Computed values

## CdI2-type HfSe₂, -1.5% biaxial strain in the (0001) plane
PBE+D3(BJ) results
energy relative to the unstrained structure: 5.610 meV per atom
mean in-plane stress (negative in compression): -2.250 GPa

## Ge5STe4 (space group Cm), +1.2% biaxial strain in the (001) plane
PET-OMAD-S (machine-learned potential) results
energy relative to the unstrained structure: 1.262 meV per atom
mean in-plane stress (negative in compression): 0.679 GPa

## Al₂AsPO₈ (space group I4̄), +2.4% biaxial strain in the (001) plane, other dimensions held
PET-MAD-S 1.6 (machine-learned potential) results
energy relative to the unstrained structure: 2.865 meV per atom
mean in-plane stress (negative in compression): 1.369 GPa

## In₃Ga₂AlN₆ (space group P3m1), +3% uniaxial strain along [11-20]
DFT (PBEsol) results
energy relative to the unstrained structure: 6.751 meV per atom
σ_uniaxial (tensile > 0): 5.489 GPa

## ordered Zr₀.₅Ti₀.₅Pb (space group Pmma), +1% uniaxial strain along [100]
DFT (PBE) results
remark: doubtful
energy relative to the unstrained structure: 0.475 meV per atom
σ_uniaxial (tensile > 0): 0.619 GPa

## TaNbP2 (space group Imm2), -1.6% biaxial strain in the (001) plane
DFT (PBE) results
energy relative to the unstrained structure: 9.912 meV per atom
mean in-plane stress (negative in compression): -6.061 GPa

## ordered ZnSn₀.₅Si₀.₅O₃ (space group R3), +1% biaxial strain in the (11-20) plane
DFT (PBEsol) results
energy relative to the unstrained structure: 1.973 meV per atom
mean in-plane stress (negative in compression): 3.450 GPa

## ordered Sn₀.₅Si₀.₅O₂ (space group P2), -4.5% uniaxial strain along [010]
PET-OMAD-S+D3(BJ) (machine-learned potential) results
energy relative to the unstrained structure: 1.833 meV per atom
σ_uniaxial (tensile > 0): -0.868 GPa

## TaSnTe₄, 2D sheet, +2% biaxial strain in its plane
DFT (PBEsol) results
energy relative to the unstrained structure: 6.731 meV per atom
mean in-plane stress (σxx + σyy)/2 (negative in compression): 1.097 N/m

## CuGaSiO4 (space group Cc), +1% biaxial strain in the (001) plane, other dimensions held
SevenNet-l3i5 (machine-learned potential) results
remark: doubtful: it relaxed to a cell whose proportions differ from the given one's by over 8%
energy relative to the unstrained structure: 1.712 meV per atom
mean in-plane stress (negative in compression): 2.304 GPa

## Ti7NbN8 (space group C2/m), -1% uniaxial strain along [100]
PET-OMAD-S (machine-learned potential) results
energy relative to the unstrained structure: 0.913 meV per atom
σ_uniaxial (tensile > 0): -3.107 GPa

## ordered W₀.₅Mo₀.₅Al₅ (space group P312), +1% biaxial strain in the (10-10) plane
SevenNet-l3i5 (machine-learned potential) results
energy relative to the unstrained structure: 1.399 meV per atom
mean in-plane stress (negative in compression): 1.423 GPa

## Nb₂C (space group P3̄m1), +1.5% uniaxial strain along [11-20]
PET-OMAD-S (machine-learned potential) results
energy relative to the unstrained structure: -0.165 meV per atom
σ_uniaxial (tensile > 0): 1.052 GPa

## MgSc2C2 (space group P-6m2), +0.5% biaxial strain in the (0001) plane
DFT (PBE) results
energy relative to the unstrained structure: 0.488 meV per atom
mean in-plane stress (negative in compression): 1.153 GPa

## antifluorite Li2Te (space group Fm-3m), +2.25% uniaxial strain along [001]
PET-MAD-S 1.6 (machine-learned potential) results
energy relative to the unstrained structure: 1.475 meV per atom
σ_uniaxial (tensile > 0): 0.903 GPa

## ordered Sn₀.₂₅Si₀.₂₅Ge₀.₅ (space group R3m), +1% biaxial strain in the (10-10) plane
PET-OMAD-S (machine-learned potential) results
energy relative to the unstrained structure: 1.697 meV per atom
mean in-plane stress (negative in compression): 1.085 GPa

## BiSbSe₃, 2D sheet, +2.4% biaxial strain in its plane
SevenNet-l3i5+D3(BJ) (machine-learned potential) results
energy relative to the unstrained structure: 6.654 meV per atom
mean in-plane stress (σxx + σyy)/2 (negative in compression): 1.496 N/m

## ordered RbCl₀.₆Br₀.₄ (space group Immm), -0.5% biaxial strain in the (001) plane
optB88-vdW results
energy relative to the unstrained structure: 0.162 meV per atom
mean in-plane stress (negative in compression): -0.147 GPa

## 2H-Si, -2.25% biaxial strain in the (0001) plane, other dimensions held
SCC-DFTB (tight binding) results
energy relative to the unstrained structure: 16.40 meV per atom
mean in-plane stress (negative in compression): -5.990 GPa

## rock-salt SnSe, -2% biaxial strain in the (001) plane
DFT (PBEsol) results
energy relative to the unstrained structure: 11.93 meV per atom
mean in-plane stress (negative in compression): -3.598 GPa

## VTaC₂ (space group P6̄), +2.4% biaxial strain in the (11-20) plane
DFT (PBE) results
energy relative to the unstrained structure: 12.23 meV per atom
mean in-plane stress (negative in compression): 6.460 GPa

## TaSiC₂ (space group P3m1), +4.5% biaxial strain in the (0001) plane
MACE-MPA-0 (machine-learned potential) results
energy relative to the unstrained structure: 26.97 meV per atom
mean in-plane stress (negative in compression): 7.073 GPa

## ordered Si₀.₅Ge₀.₂₅Sn₀.₂₅ (space group R3m), -0.5% uniaxial strain along [11-20]
GFN1-xTB (tight binding) results
energy relative to the unstrained structure: 0.192 meV per atom
σ_uniaxial (tensile > 0): -0.449 GPa

## rhombohedral perovskite KNbO₃, +1% uniaxial strain along [11-20]
DFT (PBEsol) results
energy relative to the unstrained structure: 0.479 meV per atom
σ_uniaxial (tensile > 0): 1.445 GPa